{"compound": "Pb2SnS2Te", "space_group": "Immm", "method": "DFT (PBEsol)", "formation enthalpy [eV per atom]": -0.4}
{"compound": "AlTaN2O", "space_group": "C2/m", "method": "HSE06@PBE", "calculated smallest direct gap [eV]": 2.839}
{"compound": "BiScO3", "space_group": "P3m1", "method": "SevenNet-l3i5 (machine-learned potential)", "formation enthalpy [eV per atom]": -2.2}
{"compound": "Sc3InAl2N6", "space_group": "Cm", "system": "-1.5% biaxial strain in the (001) plane", "method": "r2SCAN+D3(BJ)", "mean electronic dielectric constant ε∞": 7.495, "n_avg (long-wavelength limit, mean over directions)": 2.738}
{"compound": "polar orthorhombic zirconium(IV) oxide", "method": "DFT-LDA", "crystallographic density Dx [g cm⁻³]": 6.197, "experiment": "ZrO2 (phase not stated): density 5.89 g/cm³"}
{"compound": "wurtzite gallium mononitride", "space_group": "P63mc", "method": "PET-MAD-S 1.6 (machine-learned potential)", "compression modulus [GPa]": 189, "experiment": "bulk modulus 204 GPa (300 K)"}
{"compound": "CoAuCu2Sn4", "space_group": "P2/m", "system": "-2% biaxial strain in the (001) plane", "method": "DFT (PBEsol)", "lattice parameter a [Å]": 5.072, "length of lattice vector b [Å]": 4.007, "cell parameter along the c axis [Å]": 7.259, "crystallographic density Dx [g cm⁻³]": 9.653, "mean NN distance [Å]": 2.577, "shortest Au–neighbor distance in the first coordination shell [Å]": 2.536}
{"compound": "SnGeS2Te2", "space_group": "Pm", "method": "SevenNet-0 (machine-learned potential)", "remark": "doubtful: it includes the strain energy of another functional's geometry", "formation enthalpy [eV per atom]": -0.2}
{"compound": "Zn3SSe2", "space_group": "Immm", "method": "r2SCAN meta-GGA", "crystallographic density Dx [g cm⁻³]": 5.951, "mean NN distance [Å]": 2.573, "lattice parameter a [Å]": 3.688, "length of lattice vector b [Å]": 5.246, "cell parameter along the c axis [Å]": 11.14, "mean bond length between the Zn site and its 6 nearest neighbours [Å]": 2.620}
{"compound": "V2W3C2N3", "space_group": "Pm", "system": "+3% biaxial strain in the (001) plane, other dimensions held", "method": "DFT-LDA", "mean NN distance [Å]": 2.157, "shortest W–neighbor distance in the first coordination shell [Å]": 2.170, "longest center-to-vertex distance in the W coordination polyhedron [Å]": 2.203}
{"compound": "BaCaGa2Bi2", "space_group": "P2/m", "method": "DFT (PBE)", "calculated bandgap energy [eV]": 0.0}
{"compound": "Fe3Ni3Si2", "space_group": "Pmmm", "system": "+2% biaxial strain in the (100) plane", "method": "DFT (PBEsol)", "net magnetic moment μ [μB per atom]": 0.8}